First-principles data

Compound & Space group & Case & Theory & Result \\
\hline
Cu2 Zn1 Zr1 & Fm$\bar{3}$m & (1 1 0) facet, 10.8 Å film & DFT-r2SCAN & work function Φ 4.00 eV \\
Hf1 S2 Te2 V1 & - & isolated sheet & r2SCAN+rVV10 & magnetic moment 0.21 μB per atom \\